| crystal | symmetry | system | functional | remark | result | lab value |
|---|---|---|---|---|---|---|
| LiZrRhSn | F-43m | -2.25% biaxial strain in the (001) plane | PBEsol on HSE06 bands+SOC | - | μ_p at 300 K (isotropic average) 30.74 cm2/V·s; μ_h (strain-plane average, 300 K) 34.21 cm2/V·s; hole mobility μ_h normal to the plane of strain at 300 K 23.80 cm2/V·s | - |
| Cu₂SiTe₂S | Cm | - | HSE06 | - | DOS near E_F (about ±0.4 eV) 0.167 states/eV per atom; excess enthalpy over a mechanical mixture of Imm2 Cu₂SiS₃ and Imm2 Cu₂SiTe₃ 93.56 meV/atom | - |
| SrCo₂Sn₂ | I4/mmm | - | HSE06 | - | incompressibility 77 GPa | - |
| CsNaCdS₂ | I-4m2 | - | PBEsol | - | directional harmonic mean hole mass ⟨1/m_h*⟩⁻¹ 0.681 mₑ; G_H 12.58 GPa; E_VRH 32.06 GPa; stiffness matrix element C11 54.45 GPa; stiffness matrix element C12 13.37 GPa | - |
| VSnS₂Se₂ | P-3m1 | - | rVV10 | - | total magnetic moment per atom 0.17 μB/atom | - |
| dolomite-type BaB₂SnO₆ | - | - | PBEsol | - | static relative permittivity 11.0 | static permittivity = 8.5 (dolomite type, ceramic, at 1 MHz) |
| ordered ZnSe₀.₂₅Te₀.₇₅ | Pmm2 | - | LDA+U | doubtful | directional harmonic mean hole mass ⟨1/m_h*⟩⁻¹ 0.224 mₑ | - |
| Mg2Zn3O5 | Imm2 | - | PET-OMAD-S (machine-learned potential) | - | lowest zone-centre optic mode frequency (negative when imaginary) 82.88 cm^-1; κ_l,avg (300 K) 24.53 W/m-K; mean κ_lat of the monoisotopic crystal at T = 300 K 26.07 W/m-K | - |